- MoPd2Pt2W (#25): PET-OMat-S (machine-learned potential) bulk modulus B 242 GPa
- Ir5MoV4 (#123): r2SCAN+SOC (remark: doubtful: it includes the strain energy of another functional's geometry) heat of formation -0.51 eV atom⁻¹